When Cd<sub>3</sub>BeMg<sub>2</sub>S<sub>6</sub> [P3m1] is calculated with r²SCAN, the calculated direct band gap is 2.042 eV.
We ran DD-r2SCANH on y-yttrium pyrosilicate and found that its calculated direct band gap is 8.742 eV.
We ran HSE06+D3 on C<sub>20</sub>H<sub>14</sub>N<sub>2</sub> [P-1] (at 1 gigapascals) and found that its calculated direct band gap is 2.951 eV and its direction-averaged hole mass m<sub>h</sub> (harmonic mean) is 2.704 m_0.
We ran GW (G₀W₀@r2SCAN) on sulphur dioxide [Aea2] (under uniaxial strain of +1% in the [010] direction) and found that its calculated direct band gap is 7.667 eV.